Calculated properties

GGA-PBE gives Ga3In2P3As2 (space group Cm) (biaxially strained by -2.25% in the (100) plane) a total energy per atom referenced to zero strain of 10.55 meV per atom and an avg. in-plane stress (+ = tension) of -3.118 GPa. MACE-MPA-0 (machine-learned potential) gives Pt2Ti2GeSi (space group R3m) (+1.6% (0001) biaxial strain, out-of-plane dimension fixed) a total energy per atom referenced to zero strain of 10.24 meV per atom and an avg. in-plane stress (+ = tension) of 5.630 GPa. LDA gives Sn2Pb2TeSSe2 (space group P4/mmm) (biaxially strained by -0.75% in the (100) plane) a total energy per atom referenced to zero strain of 1.031 meV per atom and an avg. in-plane stress (+ = tension) of -0.833 GPa. MACE-MPA-0 (machine-learned potential) predicts that Sn3Pb4Se7 (space group R-3m) (biaxially strained by -2% in the (0001) plane) has a total energy per atom referenced to zero strain of 3.990 meV per atom and an avg. in-plane stress (+ = tension) of -1.099 GPa. PET-OMat-S (machine-learned potential) predicts that Pb7S4Se3 (space group R-3m) (uniaxial ε_[0001] = +2.25%, ε⊥ = 0) has a total energy per atom referenced to zero strain of 2.942 meV per atom and a σ_uniaxial (tensile > 0) of 1.498 GPa. LDA gives Mo3W2Nb (space group C2/m) (biaxially strained by -1.6% in the (001) plane) (remark: doubtful) a total energy per atom referenced to zero strain of 14.32 meV per atom. MACE-MPA-0 (machine-learned potential) predicts that WTiV2Si4 (space group Pmm2) (-2.25% biaxial strain in the (100) plane, other dimensions held) has a total energy per atom referenced to zero strain of 18.03 meV per atom and an avg. in-plane stress (+ = tension) of -9.051 GPa. GFN1-xTB (tight binding) predicts that FeSi-type CoSi (uniaxial ε_[001] = -3%, ε⊥ = 0) has a total energy per atom referenced to zero strain of 11.44 meV per atom and a σ_uniaxial (tensile > 0) of -11.22 GPa. PET-OMat-S+D3(BJ) (machine-learned potential) predicts that orthorhombic ZrSrO3 (space group Pnma) (uniaxial strain ∥ [010]: -3%) has a total energy per atom referenced to zero strain of 9.455 meV per atom and a σ_uniaxial (tensile > 0) of -7.463 GPa. LDA gives ordered Mg0.5Cd0.5F2 (space group Cmmm) (biaxially strained by -1.5% in the (010) plane) a total energy per atom referenced to zero strain of 5.037 meV per atom and an avg. in-plane stress (+ = tension) of -4.412 GPa. GFN1-xTB (tight binding) gives AlGa2P3 (space group I-4m2) (+3% biaxial strain in the (001) plane) a total energy per atom referenced to zero strain of 12.05 meV per atom and an avg. in-plane stress (+ = tension) of 2.821 GPa. GGA-PBE predicts that ordered HgS0.5Se0.5 (space group P3m1) (biaxially strained by -3.6% in the (0001) plane) has a total energy per atom referenced to zero strain of 19.01 meV per atom and an avg. in-plane stress (+ = tension) of -2.884 GPa. PET-MAD-S 1.6+D3(BJ) (machine-learned potential) predicts that Sr2H2ClBr (space group P4mm) (-0.8% uniaxial strain along [100]) has a total energy per atom referenced to zero strain of 0.236 meV per atom and a σ_uniaxial (tensile > 0) of -0.451 GPa. GGA-PBEsol predicts that an isolated sheet of MgI2 (uniaxially strained in-plane by +1.6%, normal to a shortest lattice vector, remaining dimensions unchanged) has a total energy per atom referenced to zero strain of 1.125 meV per atom and an in-plane uniaxial stress (+ tensile, − compressive) of 0.472 N/m. optB88-vdW gives VGaMg2P4 (space group I-4) (biaxially strained by +2% in the (100) plane) a total energy per atom referenced to zero strain of 3.712 meV per atom and an avg. in-plane stress (+ = tension) of 1.317 GPa. GGA-PBEsol gives AlIrRuTi (space group P4mm) (uniaxial ε_[110] = +2%, ε⊥ = 0) a total energy per atom referenced to zero strain of 5.871 meV per atom and a σ_uniaxial (tensile > 0) of 7.517 GPa. GGA-PBEsol predicts that AlInS3 (space group P6_3/mmc) (uniaxial strain ∥ [11-20]: +0.5%) has a total energy per atom referenced to zero strain of 0.092 meV per atom and a σ_uniaxial (tensile > 0) of 0.298 GPa. SevenNet-l3i5 (machine-learned potential) gives AlGa2ScN4 (space group Pm) (uniaxial strain ∥ [010]: -1%) a total energy per atom referenced to zero strain of 0.853 meV per atom and a σ_uniaxial (tensile > 0) of -2.266 GPa. PET-OMat-S+D3(BJ) (machine-learned potential) gives Bi2Te3 (space group R-3m) (biaxially strained by -1.5% in the (0001) plane) a total energy per atom referenced to zero strain of 2.205 meV per atom and an avg. in-plane stress (+ = tension) of -0.715 GPa. PET-OMAD-S+D3(BJ) (machine-learned potential) predicts that Zn7S5Se2 (space group I-4m2) (shear strain of +1.12% between the [001] and [100] directions) has a total energy per atom referenced to zero strain of 0.338 meV per atom and a shearing stress of 0.494 GPa. GGA-PBEsol predicts that HfGe2SiO8 (space group Pmmm) (uniaxial ε_[001] = +1.5%, ε⊥ = 0) (remark: doubtful) has a total energy per atom referenced to zero strain of 3.187 meV per atom. Tersoff (force field) gives Ge5Si (space group P3m1) (-1% biaxial strain in the (0001) plane) a total energy per atom referenced to zero strain of 2.699 meV per atom and an avg. in-plane stress (+ = tension) of -1.973 GPa. PET-OMAD-S (machine-learned potential) gives ordered Hf0.75Zr0.25Mo2 (space group R3m) (biaxially strained by -0.8% in the (0001) plane) a total energy per atom referenced to zero strain of 1.524 meV per atom and an avg. in-plane stress (+ = tension) of -1.759 GPa. PET-OMat-S (machine-learned potential) predicts that an isolated sheet of LaOBiS2 (+1.6% in-plane biaxial strain) has a total energy per atom referenced to zero strain of 5.650 meV per atom and a mean normal membrane stress (tension positive) of 3.310 N/m. CHGNet 0.3.0 (machine-learned potential) predicts that an isolated sheet of PdSeO3 (+1.5% in-plane biaxial strain) has a total energy per atom referenced to zero strain of 0.436 meV per atom and a mean normal membrane stress (tension positive) of 0.161 N/m. PET-OMat-S (machine-learned potential) gives hexagonal MnTe (uniaxial strain ∥ [0001]: -4.5%) (remark: doubtful: it relaxed to a cell whose proportions differ from the given one's by over 8%) a total energy per atom referenced to zero strain of 9.611 meV per atom and a σ_uniaxial (tensile > 0) of -3.297 GPa. GFN1-xTB (tight binding) predicts that AlGa2As3 (space group Imm2) (biaxially strained by -0.8% in the (001) plane) has a total energy per atom referenced to zero strain of 0.791 meV per atom and an avg. in-plane stress (+ = tension) of -0.694 GPa. AM05 predicts that ThGa2 (space group I41/amd) (+1.6% biaxial strain in the (001) plane, other dimensions held) has a total energy per atom referenced to zero strain of 7.466 meV per atom and an avg. in-plane stress (+ = tension) of 3.558 GPa. LDA gives Al2O3 (space group R3m) (biaxially strained by +1.5% in the (0001) plane) a total energy per atom referenced to zero strain of 6.857 meV per atom and an avg. in-plane stress (+ = tension) of 8.188 GPa. PBE+D3(BJ) gives PtHfS4 (space group P2/m) (biaxially strained by +2% in the (100) plane) a total energy per atom referenced to zero strain of 6.728 meV per atom and an avg. in-plane stress (+ = tension) of 2.786 GPa. SevenNet-l3i5 (machine-learned potential) gives ZnMnOS (space group P3m1) (uniaxial strain ∥ [0001]: -2.25%) a total energy per atom referenced to zero strain of 1.717 meV per atom and a σ_uniaxial (tensile > 0) of -1.422 GPa. GGA-PBEsol gives Ge3Si7 (space group R3m) (+2% biaxial strain in the (0001) plane, other dimensions held) a total energy per atom referenced to zero strain of 10.98 meV per atom and an avg. in-plane stress (+ = tension) of 4.027 GPa.